Calculated properties

formula, space group, system, measured, method, remark, result
Ti3Se3S2Te, No. 8, -, -, rev-vdW-DF2, -, calculated bandgap energy 0.00 eV
Zn2CdMg2Se5, No. 1, "V_{Mg}^× (site 2 of 2), 30 atoms/cell", -, DD-r2SCANH, "doubtful: the moment doesn't fit the electron count, so bands are partly filled on this k-mesh", calculated widest gap in the density of states around E_F 1.783 eV; calculated energy of the lowest unoccupied state relative to the highest occupied state 0.000 eV; net magnetic moment of the simulation cell (spin only) 1.5 Bohr magnetons; largest single-site spin moment (m_max) 0.365 Bohr magnetons
chalcopyrite AlAgS2, No. 122, "Ru_{Al}, 1 of 10 replaced", -, DFT (LDA), -, net magnetic moment of the simulation cell (spin only) 1 Bohr magnetons; largest single-site spin moment (m_max) 0.626 Bohr magnetons
Ti6Rh7Al16, Fm-3m, "neutral Ti vacancy, 29-atom cell, from the pure elements", -, r2SCAN+rVV10, -, formation energy E_f 2.91 eV
Mo2C, No. 162, "Ge_{C} (site 2 of 2), 1 of 9 replaced", -, HSEsol, -, N(E) within ~0.4 eV of E_F 0.488 states/eV per atom
Sn2Ni2ScLa(10-10) surface, No. 164, thickness t = 11.5 Å, -, DFT-PBEsol, -, N(E) within ~0.2 eV of E_F 0.861 states/eV per atom
TaFeSr2O6(010) surface, No. 14, thickness t = 8.4 Å, -, DFT-PBEsol, not the ground state, WF 4.62 eV
SeS7, No. 1, -, -, PBEsol+D3, doubtful: it includes the strain energy of another functional's geometry, formation energy from the elements -0.05 eV per atom
Ni4CaSi6, No. 121, -, -, r2SCAN+rVV10, -, N(E) within ~0.4 eV of E_F 0.327 states/eV per atom
UCuO4, P21/c, "(010) surface, 9.9 Å film", -, DFT (r2SCAN), -, WF 6.23 eV
Hg7ZnTe8, Amm2, "neutral Hg vacancy (site 4 of 4), 32-atom cell", -, DFT (r2SCAN), -, mean outward relaxation of the nearest neighbours around the defect -0.287 angstrom; largest displacement of a host atom 0.290 angstrom
Ti2NbSr3O9, No. 164, "Ti_{Sr}^× (site 2 of 2), vs. pure elements, 30 atoms/cell", -, r2SCAN+D3(BJ)-ATM, -, formation energy E_f 4.34 eV
YHfIr2, P4/mmm, -, -, DFT (r2SCAN), -, mean atomic volume 18.7 Å³/atom
In2PdSc, No. 12, -, -, PET-MAD-S 1.6 (machine-learned potential), -, minimum optical phonon frequency ω_min at the Γ point (imaginary modes negative) 59.96 cm^-1
Co6MgP4, No. 187, "Cl_{P} (9-fold site), 1 of 12 replaced", -, DFT (r2SCAN), -, N(E) within ~0.4 eV of E_F 0.610 states/eV per atom
AgCs2As, No. 63, "V_{Cs}^×, 32 atoms/cell", -, DFT (r2SCAN), -, net magnetic moment of the simulation cell (spin only) 0.990 Bohr magnetons; largest single-site spin moment (m_max) 0.079 Bohr magnetons
Sn4Ir3RhBa2, No. 115, "Rh_{Sn}^× (site 1 of 3), vs. pure elements, 30 atoms/cell", -, SevenNet-l3i5 (machine-learned potential), -, formation energy E_f 1.35 eV
Ca2SCl2, No. 166, -, -, r2SCAN+D3(BJ), -, lattice parameter a 4.037 angstrom; lattice constant c 27.13 angstrom; ρ 2.382 g/cm^3; ⟨d_NN⟩ 2.749 angstrom; Ca–neighbour distance averaged over the 6 closest atoms 2.786 angstrom
Hg2MgO3, Cmc21, -, -, DFT-PBEsol, -, formation energy from the elements -1.06 eV per atom
Cd5STe4, No. 119, "V_{Cd}^× (site 2 of 3), vs. pure elements, 30 atoms/cell", -, DFT (r2SCAN), -, formation energy E_f 3.07 eV
Cu3Ni(11-20) surface, No. 187, thickness t = 6.2 Å, -, hybrid DFT (HSE06), doubtful: it includes the strain energy of another functional's geometry, surface energy γ 1.37 J m⁻²
Ag2BeI4, No. 121, -, -, DFT-PBEsol, -, mean atomic volume 33.4 Å³/atom
Pd2LaMg10, No. 2, "V_{Mg}^× (10-fold site), 26 atoms/cell", -, r2SCAN+SOC, -, N(E) within ~0.4 eV of E_F 0.518 states/eV per atom
K3NaFeCl6, R-3c, "Cs substituting for K, 1 in 12", -, r2SCAN+rVV10, -, net magnetic moment of the simulation cell (spin only) 16 Bohr magnetons; largest single-site spin moment (m_max) 3.623 Bohr magnetons
Mn2Ga, Fmmm, -, "Mn2Ga (tetragonal DO22, I4/mmm): band gap 0 eV (a metal, no gap)", hybrid DFT (HSE06), -, calculated bandgap energy 0.00 eV
Ga3VTi4, No. 139, "Al_{Ga} (8-fold site), 1 of 12 replaced", -, r2SCAN+SOC, -, substitution energy 0.19 eV
ReCs3O4, No. 44, "Cr_{Re}, 1 of 4 replaced", -, DFT-PBEsol, -, net magnetic moment of the simulation cell (spin only) 1 Bohr magnetons; largest single-site spin moment (m_max) 0.736 Bohr magnetons
Sn2Te3, No. 166, "V_{Te}^× (3-fold site), 35 atoms/cell", -, r2SCAN+rVV10, -, N(E) within ~0.4 eV of E_F 0.463 states/eV per atom
AgAuTa(110) surface, No. 129, thickness t = 8.1 Å, -, vdW-DF3-opt2, -, calculated bandgap energy 0.00 eV
double perovskite CrCa2SbO6, -, -, -, MACE-MPA-0 (machine-learned potential), -, minimum optical phonon frequency ω_min at the Γ point (imaginary modes negative) 109.3 cm^-1
Hf10Ga6N, P-31m, -, -, DFT-PBEsol, -, mean atomic volume 17.8 Å³/atom
LaIr2B2C, I4/mmm, "(100) surface, 9.6 Å film", -, DFT (r2SCAN), -, ⟨d_NN⟩ 1.930 angstrom; film thickness t from the outermost nuclear positions 7.779 angstrom; minimum nearest-neighbour distance 1.471 angstrom